crystal & space group & case & method & result \\
\hline
hexagonal IrNi5 & P-62m & - & HSE03 & electronic density of states near the Fermi level (within about 0.2 eV) 0.472 states/eV per atom; DOS spin polarization near EF -54.16 %; maximum local spin moment 0.966 μB \\
tetragonal TiIr2In & P4/mmm & - & optB86b-vdW & electronic density of states near the Fermi level (within about 0.2 eV) 0.440 states/eV per atom; mean Fermi speed 5.549 10⁵ m/s \\
orthorhombic Au2Cu3 & Immm & (110) face, slab thickness = 8.6 Å & SG4 & electronic density of states near the Fermi level (within about 0.2 eV) 0.333 states/eV per atom \\
Hf4MoPd & P4/mmm & (110) surface, 9.4 Å film & HSE06 hybrid DFT & electronic density of states near the Fermi level (within about 0.2 eV) 0.912 states/eV per atom \\
tetragonal Zr2PtGa2 & P4/mbm & (100) face, slab thickness = 13.0 Å & HISS & electronic density of states near the Fermi level (within about 0.2 eV) 0.386 states/eV per atom \\
tetragonal Hf2TiNbN4 & I-4m2 & - & r2SCAN+SOC & electronic density of states near the Fermi level (within about 0.2 eV) 0.414 states/eV per atom \\
hexagonal La2PdCuGe2 & P-6m2 & - & DFT (PBEsol) & electronic density of states near the Fermi level (within about 0.2 eV) 0.647 states/eV per atom; Hill-averaged shear modulus GH 36.37 GPa; Hill Young's modulus EH 95.92 GPa; elastic stiffness constant C11 157.6 GPa; elastic stiffness constant C12 84.87 GPa; elastic stiffness constant C13 60.56 GPa \\
rhombohedral Sc4Au3Sn & R-3m & - & DFT (PBEsol) & electronic density of states near the Fermi level (within about 0.2 eV) 0.870 states/eV per atom; Hill-averaged shear modulus GH 22.68 GPa; Hill Young's modulus EH 63.38 GPa; elastic stiffness constant C11 149.2 GPa; elastic stiffness constant C12 95.10 GPa; elastic stiffness constant C13 69.20 GPa \\
orthorhombic NbMoSe3Te & Pmn21 & nanosheet, 2 ML & DFT-LDA & electronic density of states near the Fermi level (within about 0.2 eV) 0.851 states/eV per atom \\
orthorhombic NiAu5Cu6 & Cmmm & (010) face, slab thickness = 17.5 Å & r2SCAN+rVV10 & electronic density of states near the Fermi level (within about 0.2 eV) 0.279 states/eV per atom \\
Sc4Au3In & R-3m & (11-20) surface, 7.2 Å film & HSE06 hybrid DFT & electronic density of states near the Fermi level (within about 0.2 eV) 0.508 states/eV per atom \\
orthorhombic VRh2Pt & Ama2 & - & HISS & electronic density of states near the Fermi level (within about 0.2 eV) 0.532 states/eV per atom \\
monoclinic Ba4PdAu & C2/c & (001) face, slab thickness = 6.4 Å & optB88-vdW & electronic density of states near the Fermi level (within about 0.2 eV) 0.803 states/eV per atom \\
hexagonal Ta2Fe3Co & P63/mmc & (10-10) face, slab thickness = 12.2 Å & DFT (PBEsol) & electronic density of states near the Fermi level (within about 0.2 eV) 1.280 states/eV per atom; DOS spin polarization near EF -2.80 %; maximum local spin moment 1.970 μB \\
monoclinic NiSn6Bi & C2/m & (110) face, slab thickness = 10.3 Å & HSE06 hybrid DFT & electronic density of states near the Fermi level (within about 0.2 eV) 0.365 states/eV per atom \\
hexagonal FePt2 & P-62m & - & r2SCAN meta-GGA & electronic density of states near the Fermi level (within about 0.2 eV) 0.562 states/eV per atom; DOS spin polarization near EF -56.36 %; maximum local spin moment 3.390 μB \\
tetragonal BaAg2BSe4 & I-42m & (100) face, slab thickness = 17.0 Å & r2SCAN+D3(BJ)+SOC & electronic density of states near the Fermi level (within about 0.2 eV) 0.377 states/eV per atom \\
monoclinic Zr3InC & C2/m & (110) face, slab thickness = 8.4 Å & HSE06 hybrid DFT & electronic density of states near the Fermi level (within about 0.2 eV) 0.576 states/eV per atom \\
D022-TiNi3 & - & - & r2SCAN meta-GGA & electronic density of states near the Fermi level (within about 0.2 eV) 0.716 states/eV per atom; mean Fermi speed 2.397 10⁵ m/s \\
Ni2AuCu & I-4m2 & (100) surface, 5.5 Å film & DFT (PBEsol) & electronic density of states near the Fermi level (within about 0.2 eV) 1.383 states/eV per atom; maximum local spin moment 0.544 μB \\
tetragonal Mg4PtCu & I422 & - & r2SCAN meta-GGA & electronic density of states near the Fermi level (within about 0.2 eV) 0.411 states/eV per atom \\
orthorhombic CaSn2Bi2 & Cmcm & (001) face, slab thickness = 6.9 Å & r2SCAN meta-GGA & electronic density of states near the Fermi level (within about 0.2 eV) 0.528 states/eV per atom \\
MgIn8 & I4/mmm & (001) surface, 4.9 Å film & WC & electronic density of states near the Fermi level (within about 0.2 eV) 0.716 states/eV per atom \\
La3FeAu & C2/m & (010) surface, 7.7 Å film & HSE06 hybrid DFT & electronic density of states near the Fermi level (within about 0.2 eV) 0.717 states/eV per atom; DOS spin polarization near EF -2.50 %; maximum local spin moment 2.431 μB \\